Computed values

Crystal, Symmetry, Case, Theory, Remark, Result
cubic Mg3AuN, Pm-3m, -, PBEsol, -, "orientationally averaged unscreened plasma frequency 5.010 eV; ρ0λ averaged over transport directions 15.33 10⁻¹⁶ Ω m²; νH 0.258; polycrystalline longitudinal elastic wave velocity vl 5.076 km/s; speed of sound (shear waves, polycrystal) 2.901 km/s; ΘD (elastic) 388.2 K"
TiMoGe, Pmm2, on the lattice of TiNbGe, PBEsol, doubtful, orientationally averaged unscreened plasma frequency 2.696 eV
tetragonal Sr2Zn, I4/mmm, -, r2SCAN, -, orientationally averaged unscreened plasma frequency 3.865 eV; Drude ħω_p (ab-plane component) 3.865 eV; c-axis unscreened plasma energy 3.866 eV; ρ0λ averaged over transport directions 19.07 10⁻¹⁶ Ω m²; product of resistivity and electron mean free path in the ab plane 18.24 10⁻¹⁶ Ω m²; c-axis resistivity–mean free path product 20.98 10⁻¹⁶ Ω m²
tetragonal VTiSi, I4/mmm, -, PBEsol, doubtful, orientationally averaged unscreened plasma frequency 3.705 eV; c-axis unscreened plasma energy 2.893 eV
ZrIrAuZn, I-4m2, -, r2SCAN, doubtful, orientationally averaged unscreened plasma frequency 1.671 eV; c-axis unscreened plasma energy 1.378 eV; product of resistivity and electron mean free path in the ab plane 68.94 10⁻¹⁶ Ω m²; c-axis resistivity–mean free path product 72.27 10⁻¹⁶ Ω m²
LuGa3Al2, P-3m1, -, PBEsol, doubtful, orientationally averaged unscreened plasma frequency 4.673 eV; Drude ħω_p (ab-plane component) 5.101 eV; ρ0λ averaged over transport directions 21.92 10⁻¹⁶ Ω m²
tetragonal MoRh2Al, I4/mmm, -, r2SCAN, doubtful, orientationally averaged unscreened plasma frequency 4.248 eV; Drude ħω_p (ab-plane component) 3.946 eV; c-axis unscreened plasma energy 4.795 eV; ρ0λ averaged over transport directions 11.81 10⁻¹⁶ Ω m²; product of resistivity and electron mean free path in the ab plane 12.30 10⁻¹⁶ Ω m²; c-axis resistivity–mean free path product 10.94 10⁻¹⁶ Ω m²
cubic RhZnCu4, F-43m, -, PBEsol, -, "orientationally averaged unscreened plasma frequency 4.913 eV; ρ0λ averaged over transport directions 10.64 10⁻¹⁶ Ω m²; νH 0.351; polycrystalline longitudinal elastic wave velocity vl 5.070 km/s; speed of sound (shear waves, polycrystal) 2.430 km/s; ΘD (elastic) 352.9 K"